rhombohedral PbBaF$_6$ (space group R$\bar{3}$, no. 148) was studied in DFT (PBEsol), where its Raman shift of the strongest line above 50 cm⁻¹ equals 497 cm-1, its Raman scattering efficiency of the strongest peak above 50 cm⁻¹ equals 392.2 10⁻⁹ per cm and steradian, its total Raman scattering efficiency above 50 cm⁻¹ (excluding LO modes) equals 612.6 10⁻⁹ per cm and steradian, its integrated intensity of the strongest Raman peak relative to the total above 50 cm⁻¹ (LO modes excluded) equals 64 % and its highest zone-centre vibrational wavenumber excluding the longitudinal-optical (LO) shift equals 497 cm-1. Within r2SCAN meta-GGA, tetragonal Hf$_3$GeO$_8$ (space group I$\bar{4}$2m, no. 121) is found to have a Raman shift of the strongest line above 50 cm⁻¹ of 343 cm-1, a Raman scattering efficiency of the strongest peak above 50 cm⁻¹ of 87.2 10⁻⁹ per cm and steradian, a total Raman scattering efficiency above 50 cm⁻¹ (excluding LO modes) of 407.1 10⁻⁹ per cm and steradian, an integrated intensity of the strongest Raman peak relative to the total above 50 cm⁻¹ (LO modes excluded) of 21 % and a highest zone-centre vibrational wavenumber excluding the longitudinal-optical (LO) shift of 771 cm-1. tetragonal Ge$_3$Si (space group I$\bar{4}$2d, no. 122) was studied in r2SCAN meta-GGA, where its Raman shift of the strongest line above 50 cm⁻¹ equals 399 cm-1, its Raman scattering efficiency of the strongest peak above 50 cm⁻¹ equals 8217.9 10⁻⁹ per cm and steradian, its total Raman scattering efficiency above 50 cm⁻¹ (excluding LO modes) equals 28165.8 10⁻⁹ per cm and steradian, its integrated intensity of the strongest Raman peak relative to the total above 50 cm⁻¹ (LO modes excluded) equals 29 % and its highest zone-centre vibrational wavenumber excluding the longitudinal-optical (LO) shift equals 399 cm-1. Ca2TiSiO6 (space group P21/c) was studied in r2SCAN meta-GGA, where its Raman shift of the strongest line above 50 cm⁻¹ equals 867 cm-1, its Raman scattering efficiency of the strongest peak above 50 cm⁻¹ equals 307.0 10⁻⁹ per cm and steradian, its total Raman scattering efficiency above 50 cm⁻¹ (excluding LO modes) equals 825.9 10⁻⁹ per cm and steradian, its area of the most intense Raman band as a percentage of the total spectral area equals 37 % and its highest zone-centre vibrational wavenumber excluding the longitudinal-optical (LO) shift equals 867 cm-1.